DFT results

In substituting for Sn in Ca5Sn2Sb [Fmmm] (1 in 8) was studied in LDA (remark: doubtful: it includes the strain energy of another functional's geometry), where its energy of substitution equals 0.7 eV.

Within HISS, an AgC2Rb(110) slab [P4/mmm] (slab thickness = 15.8 Å) is found to have a valence band maximum below the vacuum level of 6.0 eV.